crystal, system, functional, remark, result
"bare NiSi (010) substrate (Pnma axes, b < a, c)", "Si atom (bonded to 3 C and N; one of 2 alike) of intact adsorbed SiMe3(NHSiMe3), surface coverage 0.44 nm⁻²", RPBE ΔSCF on r2SCAN+rVV10 geometries, "not checked against measurements; the thin slab distorts; the surface is metastable, as it has a lower form; at best metastable, as a reacted form is lower", "core-level Si 2p3/2 binding-energy shift (relative to Si bonded to N and 3 C in gaseous SiMe3(NHSiMe3), after adding the adsorbate-free surface's work function) 0.35 eV"
hydroxylated monoclinic HfO2(001) surface (7.6 bridging OH/nm²), "Si atom (in Cl5Si2; bonded to 3 Cl and Si) of the adsorbed product of the step O-H* + Si2Cl6 → O-Si(SiCl3)Cl2* + HCl (SiCl3 = trichlorosilyl), surface coverage 0.95 nm⁻²", r2SCAN ΔSCF on r2SCAN+rVV10 geometries, not checked against measurements; the product may have lower forms, Si 2p3/2 core-electron binding energy shift (ΔCEBE) relative to Si bound to 3 Cl and Si in an isolated Si2Cl6 molecule -2.10 eV; Si 2p3/2 BE shift due to initial-state effects (ref. Si bound to 3 Cl and Si in Si2Cl6 vapour) -1.06 eV; Si 2p3/2 final-state shift vs. Si with 3 Cl and one Si as nearest neighbors in Si2Cl6 vapor -1.04 eV
clean (111) surface of aluminum, "Si atom (in Cl5Si2; bonded to 2 Cl and Si, and to Al of the surface) of reacted Si2Cl6 (split into Cl5Si2 (on Al) and Cl (on Al)), surface coverage 0.91 nm⁻²", RPBE ΔSCF on r2SCAN+rVV10 geometries, not checked against measurements; other products may be lower, work-function-corrected Si 2p3/2 BE shift (adsorbate-free surface Φ added) relative to Si bonded to 3 Cl and Si in gas-phase Si2Cl6 -3.97 eV
α-cristobalite SiO2(101) slab with single (Q3) silanols at a coverage of 4.9 nm⁻², "Si atom (in C6H18SbSi2Sn; bonded to 3 C and Sb; one of 2 alike) of the adsorbed product of the step O-SnCl* + Sb(SiMe3)3 → O-Sn(Sb(SiMe3)2)* + SiMe3Cl (earlier: SnCl2 binds at O-H and loses Cl as HCl), surface coverage 0.61 nm⁻²", PBEsol ΔSCF on r2SCAN+rVV10 geometries, "not checked against measurements; the product may have lower forms; less sure, as electrons probably drifted into a level that the hole pulls down", core-level Si 2p3/2 binding-energy shift (relative to Si bonded to 3 C and Sb in gaseous Sb(SiMe3)3) -0.16 eV
bare wurtzite ZnO(10-10), "Si atom (in Cl2Si; bonded to 2 Cl, and to 2 O of the surface) of the adsorbed product of the step SiCl3* → SiCl2* + Cl* (earlier: Si2Cl6 dissociates at its bond to SiCl3; SiCl3 = trichlorosilyl), coverage 0.75 per nm²", HSE06 ΔSCF on r2SCAN+rVV10 geometries, not checked against measurements; the product may have lower forms, Si 2p3/2 core-electron binding energy shift (ΔCEBE) relative to Si bound to 3 Cl and Si in an isolated Si2Cl6 molecule -1.16 eV
bare β-Ga2O3(010), "Si atom (in H5Si2; bonded to 2 H and Si, and to O of the surface) of reacted Si2H6 (split into H5Si2 (on O) and H (on Ga)), coverage 0.73 per nm²", r2SCAN ΔSCF on r2SCAN+rVV10 geometries, "not checked against measurements; the surface is metastable, as it has a lower form; other products may be lower", Si 2p3/2 core-electron binding energy shift (ΔCEBE) relative to Si bound to 3 H and Si in an isolated Si2H6 molecule 0.56 eV; Si 2p3/2 BE shift due to initial-state effects (ref. Si bound to 3 H and Si in Si2H6 vapour) 1.85 eV; Si 2p3/2 final-state shift vs. Si with 3 H and one Si as nearest neighbors in Si2H6 vapor -1.29 eV
"bare Si(111), with adatoms and rest atoms (2×2)", "Si atom (in C3H9Si; bonded to 3 C, and to Si of the surface) of reacted SiMe3Cl (split into C3H9Si (on Si) and Cl (on Si)), surface coverage 0.65 nm⁻²", HSE06 ΔSCF on r2SCAN+rVV10 geometries, not checked against measurements; the real surface's full reconstruction is left out; other products may be lower, Si 2p3/2 binding energy shift relative to Si bonded to 3 C and one Cl in gas-phase SiMe3Cl -2.35 eV
MgO(100) (clean surface), "Si atom (in Cl3Si; bonded to 3 Cl, and to Mg of the surface) of the adsorbed product of the step Si2Cl6 → SiCl3* + SiCl3* (SiCl3 = trichlorosilyl), surface coverage 0.71 nm⁻²", PBEsol ΔSCF on r2SCAN+rVV10 geometries, not checked against measurements; the product may have lower forms, Si 2p3/2 core-electron binding energy shift (ΔCEBE) relative to Si bound to 3 Cl and Si in an isolated Si2Cl6 molecule -3.34 eV
"diamond(111), with one H on each top C atom", "Si atom (in C3H9Si; bonded to 3 C, and to C of the surface) of the adsorbed product of the step C-H* + SiMe3(NMe2) → C-SiMe3* + HNMe2, coverage 1.14 per nm²", HSE06 ΔSCF on r2SCAN+rVV10 geometries, not checked against measurements; the product may have lower forms, Si 2p3/2 XPS chemical shift vs. Si bonded to N and 3 C in gas-phase DMATMS -1.37 eV
"AlN(10-10), with one OH on each top Al and one H on each top N", "Si atom (bonded to 4 Cl, and to 2 O of the surface) of intact adsorbed SiCl4, coverage 1.08 per nm²", PBEsol ΔSCF on r2SCAN+rVV10 geometries, "not checked against measurements; the surface is metastable, as it has a lower form; at best metastable, as a reacted form is lower", Si 2p3/2 core-level shift with respect to Si bound to 4 Cl atoms in gaseous SiCl4 -2.22 eV
TiN(100) (clean surface), "Si atom (in SiH3; bonded to 3 H, and to 2 Ti of the surface) of the adsorbed product of the step Si2H6 → SiH3* + SiH3*, surface coverage 0.86 nm⁻²", r2SCAN ΔSCF on r2SCAN+rVV10 geometries, not checked against measurements; the product may have lower forms, "work-function-corrected Si 2p3/2 BE shift (adsorbate-free surface Φ added) relative to Si bonded to 3 H and Si in gas-phase Si2H6 -3.94 eV; Si 2p3/2 BE shift due to initial-state effects (reference: Si attached to 3 H and one other Si in an isolated Si2H6 molecule, after addition of the work function of the surface without adsorbate) -1.35 eV; screening contribution to the Si 2p3/2 binding energy shift with respect to Si bound to 3 H and Si in gaseous Si2H6 (adsorbate-free surface work function added) -2.59 eV"
clean (110) surface of tantalum, "Si atom (in ClSi; bonded to Cl, and to 4 Ta of the surface) of reacted Si2Cl6 (split into ClSi (on Ta), 5 × Cl (on Ta) and Si (on Ta)), surface coverage 0.81 nm⁻²", PBEsol ΔSCF on r2SCAN+rVV10 geometries, not checked against measurements; other products may be lower, work-function-corrected Si 2p3/2 BE shift (adsorbate-free surface Φ added) relative to Si bonded to 3 Cl and Si in gas-phase Si2Cl6 -5.04 eV